DFT results

tetragonal Hf$_{0.5}$Zr$_{0.5}$O$_2$ in P42/nmc with La at 12.5% and Ti at 6.25% of the cation sites and O vacancies at 3.12% of the O sites for charge neutrality, unstressed, disorder represented by a single Hf$_{13}$Zr$_{13}$La$_4$Ti$_2$O$_{62}$ quasirandom cell / DFT (LDA) (remark: the same calculation in r2SCAN+rVV10 missed its lab check; the tetragonal cell is distorted, and is tetragonal only on average) / ε$_r$^S (static, mean) 29.1 / lowest principal low-frequency permittivity at constant strain, electronic plus ionic 25.1 / median principal value of the static relative permittivity tensor, constant strain 27.9 / greatest principal value of the static relative permittivity tensor at zero strain change 34.3
HfO$_2$:Ba (Pca2₁, 6.25% cation-site substitution, 3.12% of O sites vacant for charge balance), (111) layer biaxially strained by -2%, one Hf$_{30}$Ba$_2$O$_{62}$ quasirandom cell, no configurational averaging / r2SCAN+rVV10 (remark: not checked against measurements) / ε$_r$^S (static, mean) 20.8 / static dielectric constant normal to the film at fixed strain 23.3 / one third of the trace of the optical dielectric tensor 4.71 / low-frequency dielectric constant along [100], the long axis, at constant strain 18.9 / ε$_b$ at fixed strain (static) 20.2 / static dielectric tensor component ε$_{33}$ at fixed strain, with 3 along the polar axis c 23.3
HfO$_2$ in the tetragonal P42/nmc structure with Lu replacing 6.25% of the cations, charge-balanced by vacancies on 1.56% of the O sites, in-plane cell vectors of the polar phase's (001) plane scaled by -2% biaxial strain, own orientation of lowest energy, one special quasi-random Hf$_{30}$Lu$_2$O$_{63}$ cell / DFT (LDA) (remark: the same calculation in r2SCAN+rVV10 missed its lab check) / ε$_r$^S (static, mean) 35.3 / strain-clamped static relative permittivity normal to the film, fourfold axis perpendicular to the film normal 43.9 / lowest principal low-frequency permittivity at constant strain, electronic plus ionic 20.6 / median principal value of the static relative permittivity tensor, constant strain 38.4 / greatest principal value of the static relative permittivity tensor at zero strain change 46.9
3.12 cat.% Sr-doped tetragonal ZrO$_2$ (P42/nmc) with 1.56% compensating plus 1.56% uncompensated vacancies on the O sites, unstressed, disorder represented by a single Zr$_{31}$SrO$_{62}$ quasirandom cell / DFT (LDA) (remark: the same calculation in r2SCAN+rVV10 missed its lab check) / ε$_r$^S (static, mean) 41.6 / lowest principal low-frequency permittivity at constant strain, electronic plus ionic 22.9 / median principal value of the static relative permittivity tensor, constant strain 49.0 / greatest principal value of the static relative permittivity tensor at zero strain change 52.8
polar orthorhombic (Pca21) HfO2 with Y on 12.5% of the cation sites, Ge on 6.25% of the cation sites and compensating vacancies on 3.12% of the O sites, stress-free, one quasi-random Hf26Y4Ge2O62 cell / hybrid DFT (HSE06) / ε$_r$^S (static, mean) 22.4 / low-frequency dielectric constant along [100], the long axis, at constant strain 18.8 / ε$_b$ at fixed strain (static) 22.7 / static dielectric tensor component ε$_{33}$ at fixed strain, with 3 along the polar axis c 25.6
Ti-site-substituted PbTiO$_3$ in the perovskite structure (6 Zr per 8 f.u.), single special quasi-random cell, stress-free bulk, Cc, pseudocubic a ≤ b ≤ c, single domain, 0 K, fixed strain / r2SCAN+rVV10 with PBEsol's Born charges and ε∞ (remark: this method missed its lab check; the cell is polar, so this may be a frozen ferroelectric's response) / directionally averaged static relative permittivity ε$_r$ 95.2 / a-axis static dielectric constant 111 / b-axis static dielectric constant 111 / static ε$_r$ along c 63.1
ZrO$_2$:Ca (Pca2₁, 6.25% cation-site substitution, 3.12% of O sites vacant for charge balance), (001) layer biaxially strained by 0%, one Zr$_{30}$Ca$_2$O$_{62}$ quasirandom cell, no configurational averaging / r2SCAN+rVV10 (remark: not checked against measurements; the polar phase is strongly distorted) / ε$_r$^S (static, mean) 30.3 / static dielectric constant normal to the film at fixed strain 38.8 / one third of the trace of the optical dielectric tensor 4.92 / low-frequency dielectric constant along [100], the long axis, at constant strain 23.0 / ε$_b$ at fixed strain (static) 29.1 / static dielectric tensor component ε$_{33}$ at fixed strain, with 3 along the polar axis c 38.8
Hf$_{0.75}$Zr$_{0.25}$O$_2$:Al (Pca2₁, 6.25% cation-site substitution, 1.56% of O sites vacant for charge balance), unstressed, disorder represented by a single Hf$_{23}$Zr$_7$Al$_2$O$_{63}$ quasirandom cell / DFT (r2SCAN) / ε$_r$^S (static, mean) 24.1 / low-frequency dielectric constant along [100], the long axis, at constant strain 19.8 / ε$_b$ at fixed strain (static) 25.2 / static dielectric tensor component ε$_{33}$ at fixed strain, with 3 along the polar axis c 27.3
Y-doped monoclinic HfO$_2$ (P21/c) with Y on 12.5% of cation sites and charge-compensating vacancies on 3.12% of O sites, in-plane cell vectors of the polar phase's (001) plane scaled by -2% biaxial strain, own orientation of lowest energy, one special quasi-random Hf$_{28}$Y$_4$O$_{62}$ cell / DFT (r2SCAN) (remark: not checked against measurements) / ε$_r$^S (static, mean) 16.7 / static κ normal to the film at fixed strain, long axis out-of-plane, 2-fold axis in-plane 15.1 / one third of the trace of the optical dielectric tensor 4.45 / lowest principal low-frequency permittivity at constant strain, electronic plus ionic 14.7 / median principal value of the static relative permittivity tensor, constant strain 17.3 / greatest principal value of the static relative permittivity tensor at zero strain change 18.2
HfO$_2$:Na (Pca2₁, 6.25% cation-site substitution, 4.69% of O sites vacant for charge balance), unstressed, disorder represented by a single Hf$_{30}$Na$_2$O$_{61}$ quasirandom cell / hybrid DFT (HSE06) (remark: the polar phase is strongly distorted) / ε$_r$^S (static, mean) 23.6 / low-frequency dielectric constant along [100], the long axis, at constant strain 19.5 / ε$_b$ at fixed strain (static) 22.6 / static dielectric tensor component ε$_{33}$ at fixed strain, with 3 along the polar axis c 28.7
oxygen-deficient, yttrium-doped HfO$_2$ in the tetragonal P42/nmc structure (compensating vacancies on 1.56% of O sites, dopants on 6.25% of cation sites and filling one by one the adjacent cation layers stacked along b of the polar cell), fully relaxed Hf$_{30}$Y$_2$O$_{63}$ supercell / r2SCAN+rVV10 (remark: this method missed its lab check; the tetragonal cell is distorted, and is tetragonal only on average; the cell is held, and may deform if free; functionals disagree widely) / ε$_r$^S (static, mean) 77.7 / lowest principal low-frequency permittivity at constant strain, electronic plus ionic 19.8 / median principal value of the static relative permittivity tensor, constant strain 47.2 / greatest principal value of the static relative permittivity tensor at zero strain change 166.2
t-phase Hf$_{0.5}$Zr$_{0.5}$O$_2$ (space group P42/nmc) with 6.25 cation% Sc and 6.25 cation% P, unstressed, disorder represented by a single Hf$_{14}$Zr$_{14}$Sc$_2$P$_2$O$_{64}$ quasirandom cell / hybrid DFT (HSE06) (remark: the same calculation in r2SCAN+rVV10 missed its lab check; the tetragonal cell is distorted, and is tetragonal only on average; the cell is held, and may deform if free; linear only in small fields) / ε$_r$^S (static, mean) 28.1 / lowest principal low-frequency permittivity at constant strain, electronic plus ionic 21.5 / median principal value of the static relative permittivity tensor, constant strain 29.4 / greatest principal value of the static relative permittivity tensor at zero strain change 33.5
perovskite (SrHfO$_3$)_8 cell with La occupying 1 and Na occupying 1 of the Sr positions, 0 K clamped monodomain response, lowest-energy atomic arrangement found, zero-stress geometry in Pm, axes a$_{pc}$ ≤ b$_{pc}$ ≤ c$_{pc}$ / DFT (LDA) (remark: the same calculation in r2SCAN+rVV10 missed its lab check) / directionally averaged static relative permittivity ε$_r$ 28.3 / a-axis static dielectric constant 27.8 / b-axis static dielectric constant 28.4 / static ε$_r$ along c 28.7
Ruddlesden-Popper Sr5Ti4O13 with 1 La for Sr and 1 Na for Sr in 2 formula units, lowest arrangement found, stress-free, space group P1, the ideal Ruddlesden-Popper cell's axes a ≤ b, single domain at 0 K and fixed strain / r2SCAN+rVV10 with PBEsol's Born charges and ε∞ (remark: this method missed its lab check; a very soft mode makes the permittivity uncertain along one axis; functionals disagree on whether it's polar; the cell is polar, so this may be a frozen ferroelectric's response) / directionally averaged static relative permittivity ε$_r$ 144 / a-axis static dielectric constant 183 / b-axis static dielectric constant 220 / static ε$_r$ along c 28.2
Gd,F-codoped monoclinic HfO$_2$ (P21/c) with Gd on 12.5% of cation sites and F on 6.25% of anion sites, unstressed, disorder represented by a single Hf$_{28}$Gd$_4$O$_{60}$F$_4$ quasirandom cell / DFT (r2SCAN) / ε$_r$^S (static, mean) 17.2 / lowest principal low-frequency permittivity at constant strain, electronic plus ionic 14.7 / median principal value of the static relative permittivity tensor, constant strain 18.0 / greatest principal value of the static relative permittivity tensor at zero strain change 19.0
anatase TiO2 with 1 Nd for Ti and 1 F for O in 16 formula units, lowest arrangement found, stress-free, space group P1, the ideal anatase cell's axes a ≤ b, single domain at 0 K and fixed strain / r2SCAN+rVV10 with PBEsol's Born charges and ε∞ (remark: this method missed its lab check; the cell is polar, so this may be a frozen ferroelectric's response) / directionally averaged static relative permittivity ε$_r$ 46.9 / a-axis static dielectric constant 49.1 / b-axis static dielectric constant 61.4 / static ε$_r$ along c 30.2
3.12 cat.% Mg-doped tetragonal HfO$_2$ (P42/nmc) with 1.56% compensating plus 3.12% uncompensated vacancies on the O sites, unstressed, disorder represented by a single Hf$_{31}$MgO$_{61}$ quasirandom cell / hybrid DFT (HSE06) (remark: the same calculation in r2SCAN+rVV10 missed its lab check; the tetragonal cell is distorted, and is tetragonal only on average; the cell is held, and may deform if free; linear only in small fields; functionals disagree widely) / ε$_r$^S (static, mean) 27.1 / lowest principal low-frequency permittivity at constant strain, electronic plus ionic 18.2 / median principal value of the static relative permittivity tensor, constant strain 29.9 / greatest principal value of the static relative permittivity tensor at zero strain change 33.2
perovskite BaTiO$_3$ with 2 K at Ba sites and 2 Nb at Ti sites among 8 formula units, one special quasirandom structure, relaxed to σ = 0, space group Cm, pseudocubic a ≤ b ≤ c, single-domain, T = 0 K, constant strain / DFT (LDA) (remark: the same calculation in r2SCAN+rVV10 missed its lab check; the cell is polar, so this may be a frozen ferroelectric's response) / directionally averaged static relative permittivity ε$_r$ 85.9 / a-axis static dielectric constant 105 / b-axis static dielectric constant 105 / static ε$_r$ along c 48.6
lanthanum- and vanadium-doped TiO$_2$ anatase (1 La and 1 V in place of titanium in 16 formula units), space group P1, lowest-energy configuration sampled, fully relaxed at zero pressure, a ≤ b in the parent anatase frame, single domain, strain held fixed, 0 K / DFT (PBEsol) (remark: the same calculation in r2SCAN+rVV10 missed its lab check; the cell is polar, so this may be a frozen ferroelectric's response) / directionally averaged static relative permittivity ε$_r$ 45.0 / a-axis static dielectric constant 55.4 / b-axis static dielectric constant 47.2 / static ε$_r$ along c 32.6
tetragonal (P42/nmc) HfO2 with V on 12.5% of the cation sites and N on 6.25% of the anion sites, stress-free, one quasi-random Hf28V4O60N4 cell / DFT (r2SCAN) (remark: the same calculation in r2SCAN+rVV10 missed its lab check; the tetragonal cell is distorted, and is tetragonal only on average) / ε$_r$^S (static, mean) 35.6 / lowest principal low-frequency permittivity at constant strain, electronic plus ionic 19.5 / median principal value of the static relative permittivity tensor, constant strain 40.7 / greatest principal value of the static relative permittivity tensor at zero strain change 46.6
anatase-structured TiO$_2$–ZrO$_2$ ordered as a (100) superlattice, 3 and 1 cation planes in turn, stress-free, space group P21/m, the ideal anatase cell's axes, single domain at 0 K and fixed strain / DFT (LDA) (remark: the same calculation in r2SCAN+rVV10 missed its lab check) / directionally averaged static relative permittivity ε$_r$ 50.4 / out-of-plane static dielectric constant 75.8 / a-axis static dielectric constant 75.9 / b-axis static dielectric constant 50.5 / static ε$_r$ along c 24.8
t-phase HfO$_2$ (space group P42/nmc) with 9.38 cation% Al and 9.38 cation% V, unstressed, disorder represented by a single Hf$_{26}$Al$_3$V$_3$O$_{64}$ quasirandom cell / hybrid DFT (HSE06) (remark: the same calculation in r2SCAN+rVV10 missed its lab check; the tetragonal cell is distorted, and is tetragonal only on average) / ε$_r$^S (static, mean) 25.4 / lowest principal low-frequency permittivity at constant strain, electronic plus ionic 17.3 / median principal value of the static relative permittivity tensor, constant strain 24.7 / greatest principal value of the static relative permittivity tensor at zero strain change 34.0
tetragonal HfO$_2$ in P42/nmc with Al at 3.12% and Y at 3.12% of the cation sites and O vacancies at 1.56% of the O sites for charge neutrality, unstressed, disorder represented by a single Hf$_{30}$AlYO$_{63}$ quasirandom cell / DFT (LDA) (remark: the same calculation in r2SCAN+rVV10 missed its lab check; the tetragonal cell is distorted, and is tetragonal only on average) / ε$_r$^S (static, mean) 37.4 / lowest principal low-frequency permittivity at constant strain, electronic plus ionic 19.9 / median principal value of the static relative permittivity tensor, constant strain 43.3 / greatest principal value of the static relative permittivity tensor at zero strain change 48.9
anatase TiO$_2$ with 4 Ti replaced by P and 1 Ti vacancy per 16 f.u., space group P1, lowest-energy configuration sampled, fully relaxed at zero pressure, a ≤ b in the parent anatase frame, single domain, strain held fixed, 0 K / r2SCAN+rVV10 with PBEsol's Born charges and ε∞ (remark: this method missed its lab check) / directionally averaged static relative permittivity ε$_r$ 23.5 / a-axis static dielectric constant 30.9 / b-axis static dielectric constant 24.5 / static ε$_r$ along c 15.0
anatase TiO2 with 1 Er for Ti and 1 interstitial H in 16 formula units, lowest arrangement found, stress-free, space group Pm, the ideal anatase cell's axes a ≤ b, single domain at 0 K and fixed strain / DFT (PBEsol) (remark: the same calculation in r2SCAN+rVV10 missed its lab check) / directionally averaged static relative permittivity ε$_r$ 48.8 / a-axis static dielectric constant 60.4 / b-axis static dielectric constant 57.6 / static ε$_r$ along c 28.4
tetragonal (P42/nmc) Hf0.5Zr0.5O2 with Sr on 3.12% of the cation sites, compensating vacancies on 1.56% of the O sites and uncompensated vacancies on 1.56% of the O sites, stress-free, one quasi-random Zr16Hf15SrO62 cell / DFT (PBEsol) (remark: the same calculation in r2SCAN+rVV10 missed its lab check; the tetragonal cell is distorted, and is tetragonal only on average; linear only in small fields) / ε$_r$^S (static, mean) 33.6 / lowest principal low-frequency permittivity at constant strain, electronic plus ionic 26.1 / median principal value of the static relative permittivity tensor, constant strain 33.6 / greatest principal value of the static relative permittivity tensor at zero strain change 41.1
Sr/Ta co-substituted HfO$_2$ (monoclinic, P21/c) with cation fractions of 3.12% and 6.25%, respectively, unstressed, disorder represented by a single Hf$_{29}$Ta$_2$SrO$_{64}$ quasirandom cell / r2SCAN+rVV10 / ε$_r$^S (static, mean) 18.1 / lowest principal low-frequency permittivity at constant strain, electronic plus ionic 14.6 / median principal value of the static relative permittivity tensor, constant strain 19.0 / greatest principal value of the static relative permittivity tensor at zero strain change 20.6
cation-codoped polar orthorhombic ZrO$_2$ containing Si (3.12% of cation sites) and Sn (3.12% of cation sites), unstressed, disorder represented by a single Zr$_{30}$SiSnO$_{64}$ quasirandom cell / r2SCAN+rVV10 / ε$_r$^S (static, mean) 26.3 / low-frequency dielectric constant along [100], the long axis, at constant strain 20.6 / ε$_b$ at fixed strain (static) 28.2 / static dielectric tensor component ε$_{33}$ at fixed strain, with 3 along the polar axis c 30.2
8-formula-unit perovskite CaTiO$_3$ cell containing 1 In in place of Ti and 1 H on interstitial sites, stress-free P1 cell, most stable ordering found, pseudocubic frame with a ≤ b ≤ c, single-domain state at 0 K, strain held fixed / r2SCAN+rVV10 with PBEsol's Born charges and ε∞ (remark: this method missed its lab check; the cell is polar, so this may be a frozen ferroelectric's response; r2SCAN+rVV10 overestimates undoped CaTiO3's permittivity) / directionally averaged static relative permittivity ε$_r$ 112 / a-axis static dielectric constant 71.5 / b-axis static dielectric constant 213 / static ε$_r$ along c 49.7
t-phase Hf$_{0.5}$Zr$_{0.5}$O$_2$ (space group P42/nmc) with 3.12 cation% Ge and 3.12 cation% Ce, unstressed, disorder represented by a single Hf$_{15}$Zr$_{15}$GeCeO$_{64}$ quasirandom cell / DFT (PBEsol) (remark: the same calculation in r2SCAN+rVV10 missed its lab check; functionals disagree widely) / ε$_r$^S (static, mean) 51.1 / lowest principal low-frequency permittivity at constant strain, electronic plus ionic 21.0 / median principal value of the static relative permittivity tensor, constant strain 65.1 / greatest principal value of the static relative permittivity tensor at zero strain change 67.1
Sr-site-substituted SrTiO$_3$ in the perovskite structure (4 Ba per 8 f.u.), one quasi-random cell, (110) film at 0% biaxial strain, space group Cc, pseudocubic axes a ≤ b, single domain at 0 K and fixed strain / DFT (PBEsol) (remark: the same calculation in r2SCAN+rVV10 missed its lab check; functionals disagree over twofold along one direction; for one orientation of the dopants; the cell is polar, so this may be a frozen ferroelectric's response; omits the quantum motion that keeps real SrTiO3 non-polar) / directionally averaged static relative permittivity ε$_r$ 109 / static dielectric constant ε$_s$ normal to the film plane 85.4 / a-axis static dielectric constant 109 / b-axis static dielectric constant 109 / static ε$_r$ along c 109
Sr-site-substituted SrHfO$_3$ in the perovskite structure (1 Cd per 8 f.u.), monodomain P$\bar{4}$m2 crystal, stress-free lattice, a ≤ b ≤ c in the pseudocubic frame, fixed-strain values at 0 K / r2SCAN+rVV10 with PBEsol's Born charges and ε∞ (remark: this method missed its lab check) / directionally averaged static relative permittivity ε$_r$ 34.6 / a-axis static dielectric constant 34.2 / b-axis static dielectric constant 34.2 / static ε$_r$ along c 35.3